Compound	Space group	System	Method	Remark	Result
Te + Ir system (two neutral atoms in free space)	-	lowest-energy state found, classical scattering from the repulsive branch, Ir incident on Te at rest, as a function of laboratory energy	scalar-relativistic r2SCAN	not checked against measurements	nuclear stopping cross-section εn at an incident energy of 251 eV 682 eV Å²; nuclear stopping cross-section εn at an incident energy of 752 eV 1360 eV Å²; nuclear stopping cross-section εn at an incident energy of 2506 eV 2630 eV Å²; nuclear stopping cross-section εn at an incident energy of 7519 eV 4440 eV Å²
amorphous Nb2O5	-	reaction Nb-O + H2O → Nb-OH + H-O of one molecule with one Nb-O bond, at one 2 Å bond picked as typical, with the attacked Nb bonded to 6 O, and the leaving O to 2 Nb at an angle of 163° to the bond, in the product	r2SCAN+rVV10	a learned potential made the glass; other bonds change too; the attacked bond doesn't fully break	net charge on the attacked Nb by Bader partitioning 2.86 e; q_Bader(leaving O) -1.26 e; QTAIM charge of the molecule's O atom -1.29 e; Bader charge of the transferred hydrogen 0.62 e
Ta3N5	Cmcm	interstitial W	r2SCAN with HSE06 band edges	a lower state may be missing; spin-orbit coupling matters here, and is left out; less sure for a partly filled d or f shell; an unsure finite-size correction	(+6/+4) defect level above the top of the valence band 1.18 eV; (+6/+4) defect level below the bottom of the conduction band 1.10 eV
a-SiO2 (4.1 OH/nm²)	-	reaction O-H* + PH2(tBu) → O-PH(tBu)* + H2 (PH2(tBu) = (tert-butyl)phosphine), 1.45 nm² supercell	ωB97M-V//r2SCAN+rVV10	not checked against measurements; one patch of a glass that a learned potential made; the slab has a lower form	ΔE, separated reactants → adsorbed products -0.45 eV; reaction energy from the separated reactants to the separated products -0.38 eV; by-product desorption energy 0.07 eV
(2×2)-O/Ru(0001) (0.25 ML, hcp hollow)	-	surface O atom (bonded to 3 Ru, and to Ti of the adsorbate; 0.4 Å above the adsorbate-free surface's top heavy atom; one of 2 alike) beside reacted TiCl4 (split into Cl3Ti (on O and Ru) and Cl (on Ru)), 0.99 nm⁻² coverage	r2SCAN+rVV10	other products may be lower	shortest O–Ru bond 2.19 Å; longest O–Ru bond length 2.25 Å; d(O–Ti_ads) 1.83 Å
gas-phase dissociation TaCl3(OEt) → TaCl2(OEt) + Cl	-	-	ωB97M-V//ωB97X-D3(BJ)	not checked against measurements; spin-contaminated	0 K bond dissociation energy 4.23 eV
adsorbate-free Mo(110)	-	C atom (bonded to H, O and 2 C) of intact adsorbed iPrOH, 0.89 nm⁻² coverage	r2SCAN ΔSCF on r2SCAN+rVV10 geometries	not checked against measurements	core-level C 1s binding-energy shift (relative to C bonded to H, O and 2 C in gaseous iPrOH, after adding the adsorbate-free surface's work function) -0.79 eV; initial-state part of the C 1s shift (relative to C bonded to H, O and 2 C in gaseous iPrOH, after adding the adsorbate-free surface's work function) 1.90 eV; final-state (screening) part of the C 1s shift (relative to C bonded to H, O and 2 C in gaseous iPrOH, after adding the adsorbate-free surface's work function) -2.69 eV
surface-fluorinated β-Ga2O3(010), 11.6 F nm⁻²	-	reaction Ga(OH)* + F* + H2O(g) → Ga(OH)2* + HF(g) at a top Ga atom (originally bonded to 3 F and 2 O), 1.37 nm² surface cell	rev-vdW-DF2//r2SCAN+rVV10	not checked against measurements; the surface is metastable, as it has a lower form	reaction energy ΔE for taking up the ligand -0.08 eV
molybdenum disilicide	I4/mmm	Cu dissolved, chemical potentials bounded by the elemental phases or spontaneous vacancy formation, competing compounds not considered	optB86b-vdW on r2SCAN geometries	the same calculation in r2SCAN missed its lab check; may not be converged with the cell's size; this route is in doubt	equilibrium Ea for Mo-vacancy-assisted diffusion from the ground-state site, Mo-rich 11.79 eV; equilibrium activation energy for diffusion by the Si vacancy mechanism, relative to its most stable site (Mo-rich limit) 2.54 eV; equilibrium activation energy for diffusion by the Mo vacancy mechanism, relative to its most stable site (Si-rich limit) 8.35 eV; equilibrium Ea for Si-vacancy-assisted diffusion from the ground-state site, Si-rich 3.23 eV
wurtzite cadmium sulfide	P6_3mc	oxygen in an interstitial position	r2SCAN+rVV10 with HSE06 band edges	a lower state may be missing	most positive stable charge state 1 e
InGaZnO4 in a low-density amorphous state at 4.75 g/cm³	-	Zn atom (bonded to 4 O; 2.74 Å from the defect) at interstitial H (charge +1; as a hydroxyl; nearest metals Zn at 2.4 Å, Ga at 2.5 Å, Zn at 2.7 Å, Zn at 3.3 Å and Zn at 3.3 Å)	r2SCAN	not checked against measurements; a learned potential made the glass; includes a lasting rearrangement of the glass; without the cell's charged background, about 0.2 eV higher per unit of positive charge; with the core hole its sign may differ	initial-state Zn 1s core-level binding energy shift relative to the Zn average in the defect-free film -0.53 eV; initial-state Zn 1s core-level shift (CLS) from the same atom's binding energy in the pristine structure 0.24 eV
an O vacancy near the interface of amorphous Al2O3 on amorphous In3GaZn2O8	-	0.6 Å into the amorphous In3GaZn2O8 from interface 2	r2SCAN	one site in one model; shallow levels aren't counted; a lower structure may be missing	only stable charge state within the gap of amorphous In3GaZn2O8 2 e
monoclinic (P21/c) HfO2 with Al on 6.25% of the cation sites and compensating vacancies on 1.56% of the O sites	-	clamped to the polar phase's (111) plane at +2% biaxial strain, in its own lowest orientation, one quasi-random Hf30Al2O63 cell	HSE06 on r2SCAN+rVV10 geometries	not checked against measurements	energy relative to the polar orthorhombic Pca2_1 film 15.1 meV per formula unit
decomposition of surface-bound CFO to surface-bound CF and oxygen adatom on Ir(111)	-	-	optB88-vdW//rev-vdW-DF2	not checked against measurements	surface reaction energy ΔE, each adsorbate in its own cell 0.07 eV
*SiCl2F → *SiClF + *Cl on CoSi2(111) (Si-terminated)	-	-	RPBE//rev-vdW-DF2	not checked against measurements	surface reaction energy ΔE, each adsorbate in its own cell 0.19 eV
tantalum cluster containing 6 atoms, supported on tungsten(110)	-	no chemical reaction with the support	RPBE	the same calculation in r2SCAN+rVV10 missed its lab check	energy of the heaped or upright form less the flat-lying form 1.15 eV
CF4* on rutile TiO2(110) chlorinated with 2.6 on-top and 2.6 bridging Cl per nm²	-	molecular adsorption, coverage 0.87 nm⁻²	r2SCAN+rVV10	-	q_ads (Bader, net) -0.02 e; adsorption-induced change in vacuum level, ΔE_vac -0.24 eV
HfZrO4	P21	Cu on Zr's site, an ordered alloy	HSE06	this method missed its lab check on levels	zero-phonon line energy E_ZPL for capture of a hole by the defect with charge -3 4.02 eV; Franck-Condon shift dFC for capture of a hole by a center of charge -3 1.68 eV; mean phonon energy ħω for hole capture at q = -3 48 meV; S (Huang–Rhys, lower bound) for h⁺ capture at q = -3 34.7; classical hole capture barrier from the configuration coordinate diagram (initial charge -3) 0.81 eV; luminescence band maximum for radiative capture of a hole by the defect with charge -3 2.34 eV
Nb-on-W substitutional defect in unsupported monolayer 2H-WSe2 subjected to 2% equibiaxial compression	-	-	HSE06	such sites, shapes and spins missed their lab check	net magnetic moment from spin at q = 0 1 Bohr magnetons; Nb–Se bond length to the nearest neighbor (q = 0) 2.55 Å; QB(Nb) at q = 0 1.47 e; net magnetic moment from spin at q = -1 0.0 Bohr magnetons; Nb–Se bond length to the nearest neighbor (q = -1) 2.55 Å; QB(Nb) at q = -1 1.46 e
one Cs atom on free-standing pristine monolayer 1H-MoSe2	-	-	RPBE on r2SCAN+rVV10 geometries	not checked against measurements	through-sheet diffusion barrier from where the atom lands 10.84 eV
a-In–Ga–Zn–O with cation ratio In:Ga:Zn = 3:1:1	-	Ga atom (neighbours O at 1.85, 1.87, 1.89, 2.05 and 2.06 Å; nearest metal Zn at 2.90 Å), pristine, quenched model 3	HSE06 ΔSCF on r2SCAN geometries	not checked against measurements; a learned potential made the glass	ΔBE(Ga 2p) relative to the Ga mean in the defect-free film 0.06 eV
solid RhF6	-	molecular crystal, space group Pnma, 4 formula units per primitive cell, hypothetical packing copied from the Ir analogue	rev-vdW-DF2	this method missed its lab check on differences between like compounds; this functional's sublimation energies depend on the pseudopotentials	vibrationless sublimation energy Δ_subE at 0 K 37.9 kJ mol⁻¹; ΔH_sub(298 K) 32.9 kJ mol⁻¹; energy cost of breaking up the lattice into free molecules without geometry relaxation 37.9 kJ mol⁻¹; molecular relaxation energy (gas-phase minimum minus isolated molecule at its crystal geometry) 0.0 kJ mol⁻¹
TiOsGe	Ima2	structure optimized with r2SCAN, axes chosen so that b > a > c	LAK + Boltzmann transport with a constant mean free path	not checked against measurements	transverse orbital magnetoresistance Δρ/ρ at Bλ = 100 T nm (averaged over three axes) 1.8 %; transverse orbital magnetoresistance Δρ/ρ at Bλ = 1000 T nm (averaged over three axes) 59 %; longitudinal orbital magnetoresistance Δρ/ρ at Bℓ = 100 T nm, averaged over three axes 0.44 %; longitudinal orbital magnetoresistance Δρ/ρ at Bℓ = 1000 T nm, averaged over three axes 9.7 %
SiI4 adsorbed on bare C54-TiSi2(001)	-	coverage 0.64 per nm², intact	rev-vdW-DF2	not checked against measurements; may include a relaxation of the slab itself; partly dissociated, with a bond stretched by over 18%; the thin slab distorts; the surface is metastable, as it has a lower form; at best metastable, as a reacted form is lower in r2SCAN+rVV10; a bond of the surface opens	adsorption energy, defined as E(adsorbate/surface) − E(surface) − E(free adsorbate) -3.57 eV